Simulation summary

According to DFT-r2SCAN, Al12RhSc4 (space group Im-3m, cubic) (remark: metallic, and in good metals electrons carry most of the heat) has a K/G of 1.46, a longitudinal sound velocity vL of 7.42 km s⁻¹, a sound velocity vT (shear mode) of 4.44 km s⁻¹, an average sound velocity of 4.92 km s⁻¹, a Debye characteristic temperature of 567 K and a minimum phonon thermal conductivity of 1.4 W/m·K. According to r2SCAN+U, Ca6Co3FeO12 (space group C2, monoclinic) has an elastic shear modulus of 77.6 GPa, a modulus of elasticity in tension of 197 GPa, a transverse contraction ratio of 0.27, a crystal density of 4.48 g/cc, a K of 144 GPa and a universal anisotropy index (5G_V/GR + KV/KR − 6) of 0.32. According to r2SCAN+rVV10, AsAuSe4Tl2 (space group C2, monoclinic) has a mean atoms-in-molecules (AIM) charge on Tl of 0.58 e, a mean atoms-in-molecules (AIM) charge on Au of 0.00 e, a mean atoms-in-molecules (AIM) charge on As of 0.59 e and a mean atoms-in-molecules (AIM) charge on Se of -0.44 e. According to DFT-HSE06, C6H18Cl2MnN18O4 (space group P3, trigonal) has a calculated minimum direct band gap of 5.28 eV. According to r2SCAN+U+rVV10, NiMn5O12 (space group C2/m) has an in-plane hole mass of 3.2 m0, a m*_DOS,h of 9.4 m0, an effective density of states for holes at room temperature of 7.3e+20 cm⁻³, a VB1–VB2 splitting in the spin channel of the VBM of 0.01 eV and a separation of the valence-band edges of the two spin channels of 0.20 eV. According to r2SCAN shifted to the HSE06 gap, AlAsO4 (space group I41md) has an energy at which direct absorption first reaches 1 per micrometre of 3.57 eV, a calculated onset energy in excess of the band gap Eg of 0.67 eV, an energy at which direct absorption first reaches 10 per micrometre of 5.16 eV, a direct contribution to the absorption coefficient at 589 nm of 0.00 per μm and a η_max of an ideal 0.5 μm thick solar cell (direct transitions only) of 1.0 %. At the r2SCAN+rVV10 level, BiBr6Tl3 (space group P2_1/c, monoclinic) shows a distance to the convex hull of 24 meV per atom, a cohesive energy of the solid of 2.76 eV per atom, a crystal density of 6.20 g/cc and an energy of formation including the spin-orbit interaction of -0.817 eV per atom. At the r2SCAN+rVV10 level, C14H18O7 (space group P21) shows a minimum H–O interatomic distance of 0.98 Å, a minimum C–H interatomic distance of 1.08 Å, a minimum C–O interatomic distance of 1.21 Å and a first-neighbor distance r(C–C) of 1.39 Å.